Simulation summary

crystal & space group & method & remark & result \\
\hline
BaCrSe2F & P2_1/m & r2SCAN & - & C44 41.5 GPa; C55 23.2 GPa; C66 28.2 GPa; C15 4.2 GPa; C25 2.6 GPa; C35 5.7 GPa \\
Sc2Pt4InAl & P-3m1 & r2SCAN & - & unscreened free-carrier plasma energy ħω_p 4.56 eV; unscreened plasma energy (minimum over polarisation directions) 3.75 eV; lowest bulk plasmon energy 12.31 eV; opaque-surface solar absorptance α_sol 44 %; visible light transmittance of a 10 nm film 34 %; width of the energy range where the principal components of Re ε differ in sign 0.00 eV \\
SrCa2SnO & P4/mmm & r2SCAN & - & bulk modulus B0 56 GPa \\
Y5Hf & Cmmm & r2SCAN & - & magnetic moment 0.09 μB/atom \\
YPd & Pnma & r2SCAN & - & shortest Y–Pd bond length 2.90 Å \\
C12H9BrN2O2S & P-1 & r2SCAN+rVV10 & - & magnitude of the Br quadrupole coupling constant 548 MHz; highest Br NQR frequency 274 MHz \\
ScZr3Ir2 & Pmc2_1 & r2SCAN & - & absorption cross section per unit volume of a small sphere in water from 400 to 700 nm 12 μm²/μm³; absorption cross section per unit volume of a small sphere in water from 700 to 1350 nm 5.5 μm²/μm³ \\
Ni3P2Se8 & P-3m1 & HSE06 & - & calculated smallest valence-to-conduction band separation at the same k-point 1.43 eV; calculated band gap including spin-orbit coupling 1.34 eV \\
TiTaIrPt & I-4m2 & r2SCAN & metallic, and in good metals electrons carry most of the heat & B/G 2.45; longitudinal elastic wave velocity (vl) 4.85 km/s; transverse sound velocity 2.49 km/s; Debye-averaged speed of sound 2.79 km/s; ΘD 333 K; lower limit of lattice thermal conductivity 0.88 W/(m K) \\
C26H40O2 & P-1 & r2SCAN+rVV10 shifted to the HSE06 gap & - & refractive index in the long-wavelength limit 1.71; electronic contribution to the dielectric constant 2.93; n at 589 nm 1.76; long-wavelength birefringence 0.223; birefringence at 589 nm 0.269; Abbe no. 20 \\
HfRh4Zn2Ge & P4/mmm & r2SCAN & - & maximum ρλ over the transport axes 34.3 ×10⁻¹⁶ Ω m² \\
Rb2AgSc3F12 & R-3m & r2SCAN & - & shortest Sc–F bond length 1.97 Å; shortest Ag–F bond length 2.52 Å; shortest Rb–F bond length 2.79 Å \\